Computed values

wurtzite ZnO with Na on 8.33% of the cation sites and Sc on 8.33% of the cation sites, stress-free, one quasi-random Zn40Na4Sc4O48 cell, single domain
functional: LDA
remark: the same calculation in r2SCAN+rVV10 missed its lab check
piezoelectric strain coefficient d33: 18.3 pm/V
piezoelectric strain coefficient d31: -8.2 pm/V
piezoelectric strain coefficient d15: -13.0 pm/V
d33,f piezo coefficient of a clamped thin film (c-axis direction): 8.08 pm/V